According to r²SCAN ΔSCF, an O atom (of a hydroxyl; neighbours Zn at 1.99 Å (which has 4 O), Ga at 2.07 Å (5 O), In at 2.22 Å (3 O); H at 0.970 Å; 0.97 Å from the defect) at interstitial H (charge -1; as a hydroxyl; nearest metals Zn at 2.5 Å, Ga at 2.6 Å, In at 2.7 Å, Zn at 2.8 Å and Ga at 3.0 Å) in a-InGaZnO4 (low density, 5.53 g/cc) (remark: a learned potential made the glass; the structure isn't a minimum in HSE06; metals trap two of the electrons, and in HSE06 such forms are almost never as stable as charge +1; includes a lasting rearrangement of the glass; without the cell's charged background, about 0.2 eV higher per unit of positive charge) has an O 1s core-level binding energy shift relative to the O average in the defect-free film of 2.20 eV.
According to PBEsol ΔSCF on r²SCAN geometries, the Sb_{Ga} defect in β-Ga2O3 (charge +2, on the Ga site with 6 O at 1.94 to 2.07 Å, atom: O with 2 Ga at 1.89 to 2.03 Å and 1 Sb at 1.97 Å, 2.0 Å from the defect) (remark: such values missed their lab check) has an O 1s core-level shift relative to the same site in the perfect crystal of 1.48 eV and an O 1s core-level binding energy shift relative to the average over O sites in the perfect crystal of 1.26 eV.
At the RPBE ΔSCF on r²SCAN+rVV10 geometries level, an O atom (bonded to C, and to Ti of the surface; O-C 1.18 Å, O-surface Ti 2.25 Å; one of 2 alike) of intact adsorbed tricarbonyl(1,3-cyclohexadiene)ruthenium on bare (100) face of TiN (coverage 0.86 per nm²) (remark: not checked against measurements) shows a core-level O 1s binding-energy shift (relative to O bonded to C in gaseous Ru(chd)(CO)3, after adding the adsorbate-free surface's work function) of -3.17 eV.
At the r²SCAN ΔSCF on r²SCAN+rVV10 geometries level, an O atom (in MoO2; bonded to Mo, and to 3 Co of the surface) of the adsorbed product of the step MoO2Cl* → MoO2* + Cl* (earlier: MoO2Cl2 dissociates at its bond to Cl) on pristine Co(0001) (coverage 1.19 per nm²) (remark: not checked against measurements; the product may have lower forms) shows an O 1s CLS vs. Mo-bonded O in gas-phase MoO2Cl2 (WF of the adsorbate-free surface added) of -3.07 eV, an initial-state contribution to the O 1s core-level shift relative to O bonded to Mo in gas-phase MoO2Cl2, with the work function of the adsorbate-free surface added of -0.12 eV and a final-state term of ΔBE(O 1s) vs. O bonded to Mo in gas-phase MoO2Cl2, after adding the work function Φ of the adsorbate-free surface of -2.95 eV.
According to HSE06 ΔSCF on r²SCAN geometries, O_{i}-H_{i} in monoclinic ZrO2 (charge -1, atom: O with 1 H at 0.97 Å, 3 Zr at 2.19 to 2.38 Å and 6 O at 2.32 to 2.65 Å, part of the defect) (remark: such values missed their lab check) has an O 1s core-level binding energy shift relative to the average over O sites in the perfect crystal of 0.82 eV.
At the r²SCAN ΔSCF level, an O atom (of a hydroxyl; neighbours Zn at 2.14 Å (which has 5 O), In at 2.18 Å (6 O), In at 2.37 Å (6 O); H at 0.967 Å; 0.97 Å from the defect) at interstitial H (charge +1; as a hydroxyl; nearest metals Zn at 2.5 Å, Zn at 2.6 Å, In at 2.7 Å, In at 2.8 Å and Ga at 2.9 Å) in amorphous In-Ga-Zn oxide (In:Ga:Zn = 1:1:2) (remark: a learned potential made the glass; includes a lasting rearrangement of the glass; without the cell's charged background, about 0.2 eV higher per unit of positive charge) shows an O 1s core-level binding energy shift relative to the O average in the defect-free film of 1.51 eV.
According to PBEsol ΔSCF on r²SCAN geometries, an added O atom (bonded to 2 Ti at 1.99 to 2.00 Å and 2 Zr at 2.20 to 2.67 Å; 1.9 Å into the amorphous ZrO2 from the electrode's outer plane) at interstitial O (1.9 Å into the amorphous ZrO2 from the electrode's outer plane) in a stack of a-ZrO2 between two TiN(001) contacts (5.2 extra O/nm²) (remark: atoms' shifts narrowly missed their lab check; one small model of the interface; includes a wider rearrangement of the stack; the shift's zero is unsure by a few tenths of an eV) has an O 1s core-level shift relative to the mean binding energy 3 to 5.5 Å from the metal in defect-free amorphous ZrO2 of -0.33 eV, an initial-state contribution to the O 1s core-level shift relative to the average line 3 to 5.5 Å from the metal in defect-free amorphous ZrO2 of 0.19 eV and a final-state binding-energy shift ΔE_final of O 1s w.r.t. the site average in pristine a-ZrO2 at a distance of 3 to 5.5 Å from the metal of -0.52 eV.
At the r²SCAN ΔSCF level, an O atom (bonded to 2 Hf at 2.09 to 2.31 Å, 1 Ti at 2.19 Å and 1 La at 2.34 Å; bonded to the added La; 2.1 Å into the amorphous HfO2 from the electrode's outer plane) at La on Hf's site (2.9 Å into the amorphous HfO2 from the electrode's outer plane) in a stack of a-HfO2 and a-SiO2 between two TiN(001) electrodes (+1.7 O/nm²) (remark: atoms' shifts narrowly missed their lab check; one small model of the interface; includes a wider rearrangement of the stack) shows an O 1s core-level shift relative to the same atom in the defect-free structure of -0.45 eV.
At the PBEsol ΔSCF on HSE06 geometries level, an O atom (bonded to 3 Ga at 1.78 to 1.94 Å; 2.9 Å from the defect's centre; 1.3 Å into the β-Ga2O3 from the interface) at an O vacancy with added F (charge +1; 1.1 Å into the β-Ga2O3 from the interface) in a stack of amorphous-Al2O3/β-Ga2O3(-201) stack (remark: atoms' shifts narrowly missed their lab check; one small model of the interface; the glass has partly ordered) shows an O 1s core-level shift relative to the same atom in the defect-free structure of 0.52 eV, an initial-state O 1s binding energy shift relative to the same atom in the defect-free structure of 0.51 eV and an O 1s ΔBE, final-state part (with defect minus without, same atom) of 0.01 eV.
According to RPBE ΔSCF on r²SCAN+rVV10 geometries, an O atom (bonded to 3 W of the surface) of adsorbed atomic O on pristine W(110) (coverage 0.88 per nm²) (remark: not checked against measurements) has an O 1s BE shift from O with 2 bonded H neighbors in H2O vapor (WF of the adsorbate-free surface added) of -4.60 eV.
According to PBEsol ΔSCF on HSE06 geometries, an O atom (bonded to 2 Si at 1.64 to 1.65 Å with an angle of 152°; 1.5 Å from the defect's centre; 1.0 Å into the amorphous SiO2 from the interface) at a Ge vacancy (charge 0; 0.5 Å into the Si0.75Ge0.25 from the interface) in a stack of SiO2 on Si0.75Ge0.25(001) pseudomorphic to Si (remark: atoms' shifts narrowly missed their lab check; one small model of the interface; the alloy is an ordered stand-in; atoms move off their sites) has an O 1s core-level shift relative to the same atom in the defect-free structure of 0.21 eV, an initial-state O 1s binding energy shift relative to the same atom in the defect-free structure of 0.26 eV and an O 1s ΔBE, final-state part (with defect minus without, same atom) of -0.05 eV.
According to LAK ΔSCF on r²SCAN geometries, a hydroxyl's O at an O vacancy holding two H (charge +2) in amorphous In-Ga-Zn oxide (In:Ga:Zn = 1:2:1) (remark: a learned potential made the glass; without the cell's charged background, about 0.2 eV higher per unit of positive charge; some sites include a lasting rearrangement of the glass) has a site-averaged O 1s CLS (4 sites, site BE minus mean O BE in the defect-free film) of 1.52 eV, an Eb(O 1s, lowest of 4 sites) − Eb(O 1s, defect-free film mean) of 0.98 eV and a ΔBE(O 1s) relative to the O mean in the defect-free film (max of 4 sites) of 2.23 eV.
According to HSE06 ΔSCF on r²SCAN geometries, an O atom (of a hydroxyl; neighbours In at 2.24 Å (which has 5 O), In at 2.31 Å (5 O), In at 2.52 Å (6 O); H at 0.971 Å; 0.97 Å from the defect) at interstitial H (charge -1; as a hydroxyl; nearest metals In at 2.7 Å, In at 2.7 Å, In at 2.9 Å, In at 3.1 Å and Zn at 3.1 Å) in non-crystalline In-Zn oxide of metal composition In:Zn = 1:1 (remark: a learned potential made the glass; it may ionize in a larger cell; metals trap two of the electrons, and in HSE06 such forms are almost never as stable as charge +1; includes a lasting rearrangement of the glass; without the cell's charged background, about 0.2 eV higher per unit of positive charge) has an O 1s core-level binding energy shift relative to the O average in the defect-free film of 1.38 eV.
According to HSE06 ΔSCF, an O atom (bonded to 3 Si at 1.76 to 1.81 Å; 4.7 Å from the defect's centre; 5.7 Å into the amorphous SiO2 from the interface) at an O vacancy (charge +2; 3.0 Å into the amorphous SiO2 from the interface) in a stack of amorphous SiO2/amorphous InGaZnO4 heterostructure (remark: atoms' shifts narrowly missed their lab check; one small model of the interface; includes a wider rearrangement of the stack; atoms move off their sites; not converged with the cell's size) has an O 1s core-level shift relative to the same atom in the defect-free structure of 3.07 eV.
According to r²SCAN ΔSCF, N on O's site next to a vacancy of O in HfSiO4 [I41/amd] (charge -1, atom: O with 1 Si at 1.64 Å and 2 Hf at 2.08 to 2.29 Å, 2.5 Å from the defect) (remark: such values missed their lab check) has a binding-energy shift of the O 1s photoemission peak from its position in the defect-free material of -0.68 eV, an O 1s initial-state CLS vs. defect-free bulk of -0.53 eV and a core-hole screening component of the oxygen 1s XPS chemical shift vs. the defect-free crystal of -0.15 eV.
At the PBEsol ΔSCF on r²SCAN geometries level, V_{Si}-Hf_{Si} in α-quartz SiO2 (charge 0, atom: O with 1 Si at 1.60 Å and 1 Hf at 2.05 Å, 1.7 Å from the defect) (remark: such values missed their lab check) shows a binding-energy shift of the O 1s photoemission peak from its position in the defect-free material of -1.79 eV.
At the HSE06 ΔSCF level, an O atom (bonded to 3 Si at 1.77 to 1.96 Å; 2.0 Å from the defect's centre; 1.0 Å into the amorphous SiO2 from the Si/SiO2 interface at the channel's upper face) at a Si dangling bond (backed by three Si, a centre of the Pb family) (charge +1; 0.5 Å into the Si from the Si/SiO2 interface at the channel's upper face) in a stack of HfO2/SiO2 on Si(110) (remark: atoms' shifts narrowly missed their lab check; one small model of the interface) shows an O 1s core-level shift relative to the mean binding energy inside the defect-free amorphous SiO2 on the channel's upper face of 1.07 eV.
According to r²SCAN ΔSCF on HSE06 geometries, an O atom (bonded to 2 Si at 1.61 Å with an angle of 144°; 5.7 Å into the amorphous SiO2 from the interface) in a stack of (001)Si/SiO2 structure (model no. 3) (remark: atoms' shifts narrowly missed their lab check; one small model of the interface) has an O 1s core-electron binding energy shift (ΔCEBE), with the a-SiO2 interior average set to zero of -0.01 eV.
According to r²SCAN ΔSCF on HSE06 geometries, an O atom (bonded to 1 H at 0.98 Å, 1 Zn at 1.97 Å and 1 In at 2.14 Å; bonded to the added H; 1.7 Å into the amorphous In3GaZn2O8 from the interface) at an O vacancy with added 2 H (charge +2; 2.0 Å into the amorphous In3GaZn2O8 from the interface) in a stack of amorphous Al2O3 on amorphous In3GaZn2O8 (remark: atoms' shifts narrowly missed their lab check; one small model of the interface; includes a wider rearrangement of the stack; the passivant doesn't stay bonded at the defect) has an O 1s binding energy shift relative to the average inside the defect-free amorphous In3GaZn2O8 of 1.41 eV.
At the r²SCAN ΔSCF on r²SCAN+rVV10 geometries level, an O atom (bonded to Mo, and to 3 Mo of the surface) of intact adsorbed MoO2Cl2 on Mo(110) with half a monolayer of O adsorbed at three-fold hollows in a (2×1) pattern (coverage 0.89 per nm²) (remark: not checked against measurements; partly dissociated, with a bond stretched by over 18%) shows an O 1s CLS vs. Mo-bonded O in gas-phase MoO2Cl2 (WF of the adsorbate-free surface added) of -2.59 eV, an initial-state contribution to the O 1s core-level shift relative to O bonded to Mo in gas-phase MoO2Cl2, with the work function of the adsorbate-free surface added of 0.21 eV and a final-state term of ΔBE(O 1s) vs. O bonded to Mo in gas-phase MoO2Cl2, after adding the work function Φ of the adsorbate-free surface of -2.80 eV.
According to r²SCAN ΔSCF, the Ti_{Mg} defect in MgO (charge +2, atom: O with 1 Ti at 1.99 Å and 5 Mg at 2.15 to 2.27 Å, 2.0 Å from the defect) (remark: such values missed their lab check) has a binding-energy shift of the O 1s photoemission peak from its position in the defect-free material of 1.37 eV, an O 1s initial-state CLS vs. defect-free bulk of 1.85 eV and a core-hole screening component of the oxygen 1s XPS chemical shift vs. the defect-free crystal of -0.48 eV.
At the r²SCAN ΔSCF on HSE06 geometries level, an O atom (bonded to 3 Al at 1.77 to 1.80 Å; 2.7 Å from the defect's centre; 1.5 Å into the amorphous Al2O3 from the interface) at an O vacancy with added N (charge +1; 0.1 Å into the amorphous InGaZnO4 from the interface) in a stack of amorphous Al2O3/amorphous InGaZnO4 heterostructure (remark: atoms' shifts narrowly missed their lab check; one small model of the interface; includes a wider rearrangement of the stack) shows an O 1s core-level shift relative to the same atom in the defect-free structure of 0.52 eV.
At the r²SCAN ΔSCF level, an O atom (neighbours Ga at 1.88 Å (which has 4 O), Zn at 1.94 Å (4 O), Ga at 2.07 Å (5 O)) in amorphous In-Ga-Zn-O (In:Ga:Zn = 3:1:2) (defect-free, quenched sample 4) (remark: not checked against measurements; a learned potential made the glass) shows an O 1s core-level binding energy shift relative to the O average in the defect-free film of -0.01 eV.
At the r²SCAN ΔSCF level, the C_{O} defect in HfZrO4 [No. 7] (polar orthorhombic phase, Hf and Zr in alternate (001) planes, charge -2, on the O site with 2 Hf at 2.12 to 2.24 Å and 2 Zr at 2.15 to 2.26 Å, atom: O with 2 Hf at 2.10 to 2.16 Å and 1 Zr at 2.12 Å, 4.2 Å from the defect) (remark: such values missed their lab check) shows an O 1s core-level shift relative to the same site in the perfect crystal of -0.50 eV, an O 1s core-level binding energy shift relative to the average over O sites in the perfect crystal of -0.72 eV, an initial-state contribution to the O 1s core-level shift relative to the same site in the perfect crystal of -0.44 eV and a core-hole screening component of the oxygen 1s XPS chemical shift vs. the same crystallographic site in the defect-free crystal of -0.06 eV.